crystal  space group  method  remark  result
LaWN3  Amm2  r2SCAN  -  N 2p orbital occupancy per atom 4.0; nitrogen 2p band centre (filled states only, Fermi level at zero) -3.04 eV
Ca$_{5}$Ag$_{2}$Bi  I4/mcm  r2SCAN  -  distance between nearest silver atoms 2.81 Å; Ca–Ag nearest-neighbor distance 3.18 Å; Ca–Bi nearest-neighbor distance 3.42 Å
CsP  P2$_{1}$2$_{1}$2$_{1}$  r²SCAN+rVV10  -  mean Bader charge on cesium atoms 0.71 e; mean Bader charge on phosphorus atoms -0.71 e
C$_{28}$H$_{36}$N$_{2}$O$_{4}$S$_{2}$  P$\bar{1}$  r²SCAN+rVV10  -  C–H nearest-neighbor distance 1.08 Å; C–O nearest-neighbor distance 1.21 Å; distance between nearest carbon atoms 1.36 Å; C–N nearest-neighbor distance 1.39 Å; C–S nearest-neighbor distance 1.71 Å
CsRb$_{4}$KSb$_{2}$  P$\bar{6}$m2  r²SCAN+rVV10  -  valence-band hole effective mass within the ab plane 2.7 m0; hole effective mass along [001] 2.8 m0
C8H11BF4N6O2  P-1  HSE06  -  calculated band gap E$_{g}$ 4.07 eV
L10 VPt  -  r2SCAN  -  modulus of rigidity 137 GPa; Young's modulus E 341 GPa; Poisson's ratio 0.25; ρ 14.4 g cm⁻³; bulk modulus 222 GPa; universal anisotropy index (5G_V/G$_{R}$ + K$_{V}$/K$_{R}$ − 6) 0.93
Ni$_{2}$Mn$_{3}$V(PO$_{4}$)$_{6}$  P1  r²SCAN+U shifted to the HSE06 gap  -  n(589 nm) at 5° from c 2.03; index of refraction at 5° to the a-axis for a wavelength of 589 nm 2.06; index of refraction at 589 nm for polarization perpendicular to the ac-plane 2.27
Sr$_{2}$CaPd  Pnma  r2SCAN  metallic, and in good metals electrons carry most of the heat  Pugh ratio (K/G) 2.11; longitudinal acoustic velocity 3.21 km s⁻¹; speed of sound (transverse waves) 1.73 km s⁻¹; v$_{m}$ 1.93 km s⁻¹; Debye temperature 173 K; theoretical minimum κ$_{L}$ 0.34 W m⁻¹ K⁻¹
Tl$_{2}$ErYSe$_{4}$  P2/m  r²SCAN+rVV10  -  m$_{e}$* 0.93 m0
Sc$_{2}$NbCrC$_{3}$  Cmcm  r2SCAN  -  Cr–C nearest-neighbor distance 1.85 Å; Nb–C nearest-neighbor distance 2.10 Å; Sc–C nearest-neighbor distance 2.27 Å
Ba$_{2}$FeIrO$_{6}$  P$\bar{3}$m1  r²SCAN+U  -  K$_{0}$ 143 GPa